amorphous HfO2 surface bearing 6.7 OH per square nanometre, etch step *Hf + *OH + HF(g) + H2O(g) → *Hf-F + H2O(g) + H2O(g) (HF turning OH into H2O, with H2O as the proton's relay), lateral cell area of 1.19 nm²
functional: r2SCAN+rVV10
remark: one patch of a glass that a learned potential made
length of the new Hf-F bond in the product: 1.97 Å

ZrMoP [P-62m], r2SCAN structure
functional: r2SCAN + Boltzmann transport with a constant relaxation time
remark: this method missed its lab check on Hall coefficients for a constant mean free path; the mean Hall coefficient's sign depends on the scattering that is assumed; so anisotropic that a polycrystal's value can lie far from the mean
ordinary weak-field Hall coefficient at 295 K (negative if electron-like) (field along a): 0.979 ×10⁻¹⁰ m³/C
ordinary weak-field Hall coefficient at 295 K (negative if electron-like) (field along c): -6.20 ×10⁻¹⁰ m³/C
ordinary weak-field Hall coefficient at 295 K (negative if electron-like) (averaged over directions): -1.41 ×10⁻¹⁰ m³/C

the gas-phase dissociative ionization e⁻ + AsH2Br → AsH2 + Br⁺ + 2 e⁻
functional: B2GP-PLYP-D3(BJ)//ωB97X-D3(BJ)
remark: not checked against measurements
thermochemical threshold energy at 0 K: 14.23 eV

H_i in a-In-Ga-Zn-O (In:Ga:Zn = 10:1:1), 177-atom supercell, sample 5, EF at the CBM, referenced to ½H2
functional: HISS
remark: a learned potential made the glass; not checked against measurements
formation energy at the most stable site (charge +1): -1.60 eV
formation energy at the most stable site (charge -1, counting only the hydride at -1): 0.50 eV

HCOOH adsorbed on a bare TiSi2 (C54) (001) slab, molecularly adsorbed at 0.64 per nm²
functional: optB88-vdW
remark: not checked against measurements; the thin slab distorts; the surface is metastable, as it has a lower form
adsorption energy (negative if bound): -2.08 eV

low-density non-crystalline InGaZnO4 (mass density 5.53 g/cm³), O atom (bonded to 1 Ga and 2 Zn at 1.83 to 2.00 Å), no defects, quench #7
functional: r2SCAN
remark: such values missed their lab check; a learned potential made the glass
quadrupole coupling C_Q of ¹⁷O: -3.67 MHz
field-gradient asymmetry η: 0.66

amorphous In-Ga-Zn oxide (In:Ga:Zn = 2:2:1), O atom (bonded to 3 In and 1 Zn; 3.46 Å from the defect) at interstitial H (charge -1; as a hydroxyl; nearest metals Zn at 2.6 Å, In at 2.7 Å, In at 2.8 Å, In at 3.0 Å and Ga at 3.2 Å)
functional: LAK on r2SCAN geometries
remark: such values missed their lab check; a learned potential made the glass; metals trap two of the electrons, and in HSE06 such forms are almost never as stable as charge +1; includes a lasting rearrangement of the glass
quadrupole coupling C_Q of ¹⁷O: -3.38 MHz

Ge [Fd-3m], Ge primary knock-on atom (PKA), PKA coordinated by 4 Ge, 144-atom supercell, 0 K, recoil direction [-1 0.19 0], 47° from the direction to a bonded neighbor, impact parameter 1.5 Å with the Ge atom 4.5 Å ahead
functional: r2SCAN molecular dynamics
greatest kinetic energy of any other atom (after a recoil of 6.91 eV): 1.1 eV
greatest kinetic energy of any other atom (after a recoil of 8.29 eV): 1.8 eV
greatest kinetic energy of any other atom (after a recoil of 9.95 eV): 1.3 eV
greatest kinetic energy of any other atom (after a recoil of 11.9 eV): 1.5 eV
greatest kinetic energy of any other atom (after a recoil of 14.3 eV): 1.6 eV
greatest kinetic energy of any other atom (after a recoil of 17.2 eV): 2.4 eV

4H-SiC, complex of magnesium on the silicon site and a carbon self-interstitial (Mg_Si–C_i), 4H polytype, charge -2, Cs symmetry, local vibrational mode: the 3rd highest of 3, in a phonon gap
functional: RPBE at r2SCAN's lattice
remark: its lab check passed, but had no case like this
harmonic wavenumber: 654 cm-1

AlAs, hydrogen on the arsenic site (HAs), neutral charge state, relaxed off-site H, interstitial-vacancy-like configuration
functional: HSE06
on-site force constant of H (softest direction): 1.6 eV/Å²
on-site force constant of H (intermediate direction): 1.8 eV/Å²
on-site force constant of H (stiffest direction): 4.5 eV/Å²

elementary step CCHCHCHC* + O* → CCHCHCC* + OH* on Mo(110)
functional: r2SCAN+rVV10//rev-vdW-DF2
remark: the same calculation in rev-vdW-DF2 missed its lab check
activation barrier from the separately adsorbed reactants: 1.77 eV

gaseous S(OiPr)2
functional: PBE0-D3(BJ)
dipole moment: 1.30 D
HOMO energy: -6.16 eV
computed HOMO-LUMO gap: 6.02 eV
zero-point energy: 520.1 kJ/mol
standard entropy at 298 K: 438 J/(mol K)
harmonic wavenumber of the strongest infrared band: 950 cm-1

gaseous HfCl4(NCMe), name: (acetonitrile)tetrachlorohafnium
functional: r2SCAN-D4//ωB97X-D3(BJ)
remark: not checked against measurements
vertical ionization energy: 10.00 eV
adiabatic ionization energy: 9.40 eV
vertical electron affinity: 0.53 eV
adiabatic electron affinity: 1.43 eV
anion vertical detachment energy: 2.97 eV

4H polytype of SiC (P6₃mc) with arsenic substituted for 2.78% of its silicon atoms (1.3×10²¹ dopants per cm³), neutral dopant in a periodic supercell, quasi-cubic site with 4 C neighbors, undoped r2SCAN lattice parameters, 3m site symmetry, without SOC
functional: TASK on r2SCAN geometries
remark: the same calculation in HSE06 missed its lab check; another form is close in energy, and other methods may prefer it
optical effective mass along c (undoped host with as many electrons in rigid bands): 0.631 m_e
optical effective mass perpendicular to c (undoped host with as many electrons in rigid bands): 0.369 m_e

interstitial Mo atom in phosphosilicate glass with P/Si ratio 1/8, charge state 0, ground-state site in each structural model, averaged over models
functional: DD-PBE0 on r2SCAN geometries
remark: not checked against measurements; the glass is a bond-switching model; an electronic state is unsure
solution energy (against a free Mo atom): -0.81 eV

fluorinated rutile SnO2(110) surface with F coverage of 9.3 nm⁻², reaction Sn(CH3)3* + F* + CH4(g) → Sn(CH3)4* + HF(g) at a top Sn atom (originally bonded to 5 O and 1 F), lateral cell area of 1.29 nm²
functional: RPBE//r2SCAN+rVV10
remark: not checked against measurements; a state may be metastable; sensitive to the slab's thickness; the last uptake includes an O atom's return to its site
reaction energy of the ligand's uptake: 2.28 eV

Mn monomer on bare AlN(10-10), no reaction with the surface
functional: HSE06+D3(BJ)//r2SCAN+rVV10
remark: the same calculation in r2SCAN+rVV10 missed its lab check
binding energy against the free atom (positive if bound): 2.08 eV

(101) surface of α-cristobalite SiO2 with a single-silanol density of 4.9 nm⁻², C atom (in a molecule with no bond to the surface; bonded to 3 C) of intact adsorbed benzaldehyde, coverage = 0.61/nm2
functional: r2SCAN+rVV10
shortest bond length C-C: 1.40 Å
longest bond length C-C: 1.45 Å
height above the adsorbate-free surface's top heavy atom: 1.9 Å

single gas-phase pair of neutral Mg and Sc atoms, different orbitals for different spins, lowest state found
functional: scalar-relativistic r2SCAN
expectation value of S² (0.45 Å apart): 0.75
expectation value of S² (0.5 Å apart): 0.75
expectation value of S² (0.6 Å apart): 0.75
expectation value of S² (0.7 Å apart): 0.75
expectation value of S² (0.8 Å apart): 0.76
expectation value of S² (0.9 Å apart): 3.84

6-atom Co nanocluster on Ru(0001) with O occupying 25% of the hcp hollows in a (2×2) superstructure, most stable structure located, not reacted with the substrate
functional: r2SCAN+rVV10
remark: this method missed its lab check; a much lower form may have been missed; a larger cell may hold a lower, longer shape; rests on an intact structure that is metastable against reacting with the surface; the slab's magnetism may be an artefact; the reference is hcp Co, though this method puts fcc lower
energy per atom relative to the bulk metal: 0.89 eV

gas-phase ion-pair formation e⁻ + MoCp(CO) → MoCp⁻ + CO⁺ + e⁻
functional: PBE0-D3(BJ)//ωB97X-D3(BJ)
remark: not checked against measurements; a ground state's spin is unsure
thermochemical threshold energy at 0 K: 15.36 eV

Ga-Zn-O in the amorphous phase (Ga:Zn at. ratio 5:1), O vacancy (charge +1; the missing O was bonded to 3 Ga and 1 Zn; nearest metals Ga at 1.7 Å, Ga at 2.1 Å, Ga at 2.1 Å, Zn at 2.7 Å and Ga at 3.5 Å)
functional: HSE06 on r2SCAN geometries
remark: not checked against measurements; a learned potential made the glass; this form is never the stable one in HSE06
standard deviation of the whole ESR pattern from In, Ga and H hyperfine splittings: 64.5 mT
standard deviation of the whole ESR pattern from In, Ga and H hyperfine splittings (without the nucleus that adds most): 9.3 mT
participation ratio of the spin (as a share of a cell of about 170 atoms): 0.040

In-Ga-O in the amorphous phase (In:Ga at. ratio 1:2), O atom (neighbours Ga at 1.82 Å (which has 4 O), Ga at 1.88 Å (4 O), In at 2.15 Å (4 O); 2.83 Å from the defect) at an O vacancy (charge +1; the missing O was bonded to 1 In and 3 Ga; nearest metals Ga at 2.1 Å, In at 2.1 Å, Ga at 2.2 Å, Ga at 2.4 Å and Ga at 3.2 Å)
functional: HSE06 on r2SCAN geometries
remark: a learned potential made the glass; it may ionize in a larger cell; this form is never the stable one in HSE06
net s spin on the atom (in its PAW sphere): 0.012 electrons
net p spin on the atom (in its PAW sphere): 0.048 electrons

4H-SiC (space group P6₃mc) with 1.56% of the Si atoms replaced by Bi (7.6×10²⁰ cm⁻³), neutral dopant in a periodic supercell, quasi-cubic site with 4 C neighbors, undoped r2SCAN lattice parameters, 3m site symmetry, without SOC
functional: r2SCAN
remark: not checked against measurements; another form is close in energy, and other methods may prefer it; its carriers are neither clearly free nor bound; the conduction band edge is ill-defined
shift on doping of the lowest level into which the conduction band edge splits: -0.456 eV
spectral weight of the lowest level into which the conduction band edge splits: 11 %
shift on doping of the second-lowest level into which the conduction band edge splits: -0.045 eV
spectral weight of the second-lowest level into which the conduction band edge splits: 65 %
shift on doping of the third-lowest level into which the conduction band edge splits: 0.053 eV
spectral weight of the third-lowest level into which the conduction band edge splits: 18 %